{"formula": "Ni26Pt5AuGe29Si2B", "sg": "Pm, #6", "case": "(011) surface plane", "xc": "PET-MAD, on structures that it relaxed and DFT didn't", "remark": "on the Ge7B side of (011), O next to B, H to Ni and Pt", "E_ads(dissociated H2O, adjacent fragments, MLIP//MLIP) [eV]": -1.33}
{"formula": "Bi26MnThAsSe18S2", "sg": "P1, #1", "case": "(001) surface plane", "xc": "PET-MAD, on structures that it relaxed and DFT didn't", "remark": "on the Bi side of (001), next to Bi", "E_ads(dissociated H2O, adjacent fragments, MLIP//MLIP) [eV]": 2.24}
{"formula": "Cu4Be", "sg": "P21/m, #11", "case": "(11-2) surface plane", "xc": "PET-MAD, on structures that it relaxed and DFT didn't", "remark": "on (11−2), next to Be and Cu", "E_ads(dissociated H2O, adjacent fragments, MLIP//MLIP) [eV]": -1.67}
{"formula": "MgTa2O6", "sg": "P42/mnm, #136", "case": "(100) surface plane", "xc": "PET-MAD, on structures that it relaxed and DFT didn't", "remark": "on (100), O next to Ta, H to O", "E_ads(dissociated H2O, adjacent fragments, MLIP//MLIP) [eV]": -1.59}
{"formula": "Ni25RhPt5AuGe30BAs", "sg": "Pm, #6", "case": "(011) surface plane", "xc": "PET-MAD, on structures that it relaxed and DFT didn't", "remark": "on the Ge6BAs side of (011), O next to B, H to Ni and Pt", "E_ads(dissociated H2O, adjacent fragments, MLIP//MLIP) [eV]": -1.46}
{"formula": "MnFe6Co4Al", "sg": "Pmm2, #25", "case": "(001) surface plane", "xc": "PET-MAD, on structures that it relaxed and DFT didn't", "remark": "on the second side of (001), O next to Al and Mn, H to Mn", "E_ads(dissociated H2O, adjacent fragments, MLIP//MLIP) [eV]": -1.99}